Simulation summary

yttrium silicide (Y3Si2) (P4/mbm, tetragonal) / PBEsol / stiffness matrix element C33 115.3 GPa / stiffness matrix element C44 67.08 GPa / ν_VRH 0.244 / polycrystalline longitudinal sound velocity 5.613 km/s / shear sound speed (polycrystalline) 3.266 km/s / θD^el 379.5 K
aluminium thiophosphate (I-4, tetragonal) / LDA / stiffness matrix element C33 50.17 GPa / stiffness matrix element C44 34.80 GPa / ν_VRH 0.246 / polycrystalline longitudinal sound velocity 4.779 km/s / shear sound speed (polycrystalline) 2.775 km/s / θD^el 333.3 K
Na3PS3 (R3m, rhombohedral) / PBEsol / stiffness matrix element C33 63.43 GPa / stiffness matrix element C44 6.25 GPa / ν_VRH 0.335 / polycrystalline longitudinal sound velocity 3.985 km/s / shear sound speed (polycrystalline) 1.985 km/s / θD^el 238.8 K
W-Rh-Sn compound WRh6Sn (P4/mmm, tetragonal) / PBEsol / stiffness matrix element C33 389.6 GPa / stiffness matrix element C44 151.6 GPa / ν_VRH 0.275 / polycrystalline longitudinal sound velocity 5.825 km/s / shear sound speed (polycrystalline) 3.244 km/s / θD^el 442.2 K
Rh2In2Sn (P-3m1) / PBEsol / stiffness matrix element C33 230.4 GPa / stiffness matrix element C44 53.26 GPa / ν_VRH 0.325 / polycrystalline longitudinal sound velocity 4.637 km/s / shear sound speed (polycrystalline) 2.361 km/s / θD^el 296.1 K
Mo-Pb compound MoPb2 (I4/mcm, tetragonal) / PBEsol / stiffness matrix element C33 212.3 GPa / stiffness matrix element C44 63.33 GPa / maximum phonon frequency at Γ (simulation cell) 185.2 cm-1 / ν_VRH 0.249 / polycrystalline longitudinal sound velocity 3.900 km/s / shear sound speed (polycrystalline) 2.253 km/s
FrLiCuPo2 (I-4m2, tetragonal) / PBEsol / stiffness matrix element C33 31.22 GPa / stiffness matrix element C44 17.66 GPa / ν_VRH 0.315 / polycrystalline longitudinal sound velocity 2.192 km/s / shear sound speed (polycrystalline) 1.139 km/s / θD^el 120.8 K
scandium ruthenium gallium germanide (Sc3RuGa3Ge2) (P-62m, hexagonal) / PBEsol / stiffness matrix element C33 195.4 GPa / stiffness matrix element C44 85.82 GPa / ν_VRH 0.247 / polycrystalline longitudinal sound velocity 5.588 km/s / shear sound speed (polycrystalline) 3.239 km/s / θD^el 416.2 K